First-principles data

DFT-HSE06 run on avogadrite (KBF4) [Pnma] finished: electronic part of the relative permittivity (εel) = 1.79, refractive index = 1.34, optical birefringence = 0.002, reflectance in the transparent region below the gap = 0.021, αel = 4.01 Å³ per formula unit [expt.: refractive index = 1.3 (avogadrite, at 589 nm), size of the birefringence = 0.001]